First-principles data

r2SCAN ΔSCF predicts that a Ga atom (with a share of the trapped electrons; neighbours O at 1.88, 1.95 and 1.99 Å; nearest metal Ga at 2.55 Å; 1.69 Å from the defect) at an O vacancy (charge 0; the missing O was bonded to 1 In and 2 Ga; nearest metals Ga at 1.5 Å, Ga at 1.7 Å, In at 2.3 Å, In at 3.5 Å and In at 3.6 Å) in amorphous ternary oxide containing indium and gallium in a mole ratio of 1 to 1 (remark: not checked against measurements; a learned potential made the glass) has a core-electron binding energy shift ΔCEBE of Ga 2p from the Ga mean in the defect-free film of -0.46 eV.

PBEsol on HSE06 geometries predicts that the N-Ga pair (N_{O}–Ga_{In}) in bixbyite In2O3 (charge 0, spin 1/2, on the In site with 6 O at a mean 2.19 Å, about C1 symmetry, nucleus: In with 6 O at 2.13 to 2.23 Å, 4.19 Å from the atom with the most spin) has a net unpaired spin inside the atomic Voronoi polyhedron of 0.001 electrons.

r2SCAN molecular dynamics gives one impact of a neutral 25 eV Ar atom on β-Si3N4(0001) with 6.0 NH2 and 6.0 NH per nm², after 4.0 exchanges per nm² of NH2 for Cl (incident along the normal, on a line that passes 1.45 Å from Cl 0.3 Å above the top and 1.65 Å from H 0.8 Å below the top, slab at 0 K, depths below the host's highest atom, negative above it) (remark: one trajectory, not a mean) an increase in potential energy at t = 303.1 fs of 7.37 eV and an increase in potential energy at t = 465 fs of 4.05 eV.

r²SCAN gives InAs (F-43m) (biaxial tension, εxx = εyy, σzz = 0, z ⊥ (100)) an initial biaxial modulus of 78 GPa.

r2SCAN+rVV10//rev-vdW-DF2 predicts that the reaction TaCl5* → TaCl4* + Cl* on Al-terminated Al3Ta(110) precovered with 17.9 Ta per nm² (1.4 nm² cell) (remark: the same calculation in rev-vdW-DF2 missed its lab check on clean surfaces' barriers; further bonds break past the saddle) has a TS energy vs. gas-phase reactant of -7.75 eV and a transition-state destabilization relative to the clean surface, both energies referenced to the gas (positive = less stable) of -5.54 eV.

harmonic transition-state theory on RPBE//rev-vdW-DF2 predicts that the reaction H2* → 2 H* on Cl-precovered (9.9 nm⁻²), Si-terminated CoSi2(111) (1.12 nm² of surface per periodic cell) (remark: the surface itself rearranges; the layer rearranges into a lower form than its reference; the layer has a lower arrangement that the search missed; the barrier may be too high, as the path starts above the reactants' lowest state; counts from the reactant's rearranged layer; the top may be too high, as its layer is in a higher form than the reactant's; may include a further rebuilding of the surface; DFT didn't follow the whole path) has a log10 of the rate constant of the forward reaction in s⁻¹ at 200 °C of -11.0, a log10 of the rate constant of the forward reaction in s⁻¹ at 300 °C of -7.2 and a log10 of the rate constant of the forward reaction in s⁻¹ at 400 °C of -4.5.

G0W0@ωB97X-D3(BJ)//ωB97X-D3(BJ) gives gaseous WCl5(NEtMe) (name: pentachloro(ethylmethylamido)tungsten) (remark: not checked against measurements) a BE of occupied level 25 (levels counted from the highest, degeneracies grouped) of 28.9 eV.

harmonic transition-state theory on optB88-vdW//rev-vdW-DF2 gives AlClI* dissociating to AlI* + Cl* on Al/Cu-terminated η2-CuAl(001) (b < c < a) (remark: the same calculation in rev-vdW-DF2 missed its lab check on barriers) a log10 of the rate constant of the forward reaction in s⁻¹ at 200 °C of 8.9, a log10 of the rate constant of the forward reaction in s⁻¹ at 300 °C of 9.6, a log10 of the rate constant of the forward reaction in s⁻¹ at 400 °C of 10.0 and a lg(k_rev/s⁻¹) at 300 °C, site-normalised, unit coverages of 8.0.

r2SCAN+rVV10 on rev-vdW-DF2 geometries predicts that an ordered monolayer of the alcohol C12H26O (R-OH → RO* + ½ H2, R = dodecyl) on bare Pt(111) substrate (remark: not checked against measurements; a small difference, which magnifies errors) has a ΔE per added molecule (3.75 → 4.28 molecules/nm², ΔE < 0 favorable) of 0.1 eV and a ΔE per added molecule (4.28 → 5.00 molecules/nm², ΔE < 0 favorable) of -0.8 eV.

HSE predicts that a Si atom (bonded to 1 H at 1.49 Å and 3 Si at 2.37 to 2.53 Å; bonded to the added H; 3.7 Å into the Si from the interface) at a Si vacancy with added 2 H (charge +2; 2.9 Å into the Si from the interface) in a stack of SiO2/Si(001) (model 3) (remark: one small model of the interface; atoms move off their sites) has a ground-state Si partial charge from intrinsic atomic orbitals of 0.18 e.

HSE06-D3(BJ)//r2SCAN+rVV10 predicts that the ligand transfer F* + Ga(NMe2)3 → NMe2* + GaF(NMe2)2, which hands NMe2 to a top La atom (originally bonded to 9 F) on LaF3(0001) (1.33 nm² cell) (remark: not checked against measurements) has an E_ads of the reactant prior to reaction (more negative = stronger binding) of -1.90 eV, a net reaction energy including product desorption, relative to the separated reactants of 1.08 eV, an energy of the adsorbed product state with respect to the separated reactants of -0.45 eV and a desorption energy (E_des) of the gas-phase product of 1.53 eV.

r2SCAN+rVV10 + harmonic transition-state theory on rescaled r2SCAN geometries and vibrations gives He migration by the interstitial mechanism in RhAl (Pm-3m) (remark: not checked against measurements; most of the impurity would be trapped at vacancies, so a measured diffusivity would be lower) a log₁₀[D(100 °C)/(m² s⁻¹)] of -12.4, a log₁₀[D(400 °C)/(m² s⁻¹)] of -9.6, a log₁₀[D(800 °C)/(m² s⁻¹)] of -8.3, an effective activation energy of diffusivity, −kB d(ln D)/d(1/T), at 400 °C of 0.46 eV and a log₁₀ of the diffusivity prefactor in m²/s at 400 °C of -6.1.